At the GGA-PBEsol level, BaMgC2O6 (R-3) (remark: without LO-TO splitting) shows an ω_max(Γ) of 1439 cm-1.
According to GGA-PBEsol, KGaO2 (P-3m1) has a long-wavelength index of refraction (isotropic average) of 1.935 and a double refraction (ne − no) of -0.085.
At the HSE level, orthorhombic CsRbNa₂Ti₂O₆ (Amm2) (remark: doubtful: the cell and its end members may not have kept one structure) shows a ΔE_mix vs. Cmcm CsNaTiO₃ and Cmcm RbNaTiO₃ of 2.616 meV per atom.
According to r2SCAN+rVV10, trigonal InMnGaF₆ (P312) ((0001) in-plane biaxial strain of +3%) has a total magnetic moment per atom of 0.56 μB per atom.
At the LDA level, trigonal Sc₂O₂S (P3̄m1) shows an effective mass of electrons of 0.81 mₑ.
According to GFN1-xTB (tight binding), monoclinic InAlP₂ (C2/m) has a cell volume per atom of 18.6 Å³ per atom.
According to MACE-MPA-0+D3(BJ) (machine-learned potential), orthorhombic K₂Li₂SnTe₄ (Fmm2) ((001) in-plane biaxial strain of +1.2%) has a cell volume per atom of 31.4 Å³ per atom.
At the Stillinger-Weber (force field) level, wurtzite ZnSe (P6₃mc) (+2% [11̄00] uniaxial strain) shows a total energy per atom referenced to zero strain of 2.151 meV per atom and a tension-positive uniaxial stress of 1.586 GPa.
According to r2SCAN+SOC, monoclinic ScIn₂Te₂S₂ (Cm) has an electronic DOS in a window of about ±0.2 eV centered on the Fermi energy of 0.350 states/eV per atom.
According to r2SCAN+D3(BJ), orthorhombic InSbS₃ (Cmc2₁) has a cell volume per atom of 23.7 Å³ per atom.
At the r²SCAN level, cubic ScAu₂Cd (Fm3̄m) (cell parameters taken from CeAu₂Cd) shows an electronic DOS in a window of about ±0.2 eV centered on the Fermi energy of 0.619 states/eV per atom and an average Fermi velocity of 6.374 10⁵ m/s.
At the LDA level, trigonal GeSiC (P3m1) (under 6 GPa) shows an electronic DOS in a window of about ±0.2 eV centered on the Fermi energy of 0.189 states/eV per atom.
According to GGA-PBEsol, rhombohedral Ba₄N₂ClI (R3̄m) has an effective mass of electrons of 0.55 mₑ.
According to PET-OMat-S (machine-learned potential), tetragonal Cs₂ScCl₅ (P4/mmm) (remark: without LO-TO splitting) has an ω_max(Γ) of 298 cm-1.
At the optB88-vdW level, cubic Ni₇Ge (Fm3̄m) shows a total magnetic moment per atom of 0.30 μB per atom.
According to r²SCAN, tetragonal RuCo₃Al₄ (P4/mmm) has a density of 6.777 g/cm^3, a ⟨dNN⟩ of 2.474 Å, an a-axis lattice constant of 2.872 Å, a lattice constant c of 11.46 Å and a ⟨dNN⟩ (Ru site, 14-fold coordination) of 2.687 Å.
According to PET-OMat-S (machine-learned potential), trigonal Ca₃YAl₈ (P3m1) has a heat of formation of -0.38 eV atom⁻¹.
According to GGA-PBEsol, LiAlS2O8 (C2/m) has a min. optical phonon freq. at Γ (imag. as negative) of -45.91 cm-1, an ε∞ (isotropic average) of 2.599 and a long-wavelength index of refraction (isotropic average) of 1.612.
At the HSE level, HfAuAg2 (I4/mmm) shows a calculated bandgap of 0.00 eV.
According to r²SCAN, triclinic Li₂AcAlTeSe₂S (P1) has a density of 4.928 g/cm^3, a ⟨dNN⟩ of 2.510 Å, an a-axis lattice constant of 6.247 Å, a length of lattice vector b of 6.255 Å, a lattice constant c of 6.481 Å and an average distance between Se and its 3 nearest neighbours of 2.539 Å.
According to HSE, CsRbH2I4 (I422) has a heat of formation of -0.91 eV atom⁻¹.
According to r2SCAN+D3(BJ)+SOC, monoclinic Y₅LuN₆ (C2/m) has a calculated bandgap of 0.50 eV.
According to GGA-PBEsol, triclinic BaGe₂O₅ (P1̄) has a cell volume per atom of 12.4 Å³ per atom.
At the r²SCAN level, monoclinic K₂HgBr₂Cl₂ (C2/m) shows a maximum phonon frequency at Γ (simulation cell) of 258.9 cm-1.